compound  space group  functional  energy offset ΔE to the next same-spin valence band [eV]
triclinic C12H20Cl8N2Ni3O2  P-1  r2SCAN+rVV10  0.05
monoclinic CeN4Na2Np  P2/m  DFT-r2SCAN  0.22
orthorhombic Mn3O12P3Sr  Imma  r2SCAN+U  0.00
monoclinic CrS6Sc2Tl3  C2/m  DFT-r2SCAN  0.83
Sr4Mn3O8Cl2  I4/mmm  r2SCAN+U  0.69
SrCuCrTe3  P21/m  r2SCAN+rVV10  0.01
Cs3Ag2UBr9  P-3m1  r2SCAN+U  0.00
orthorhombic Cl2Cu2FeO  Cmc21  r2SCAN+U  0.09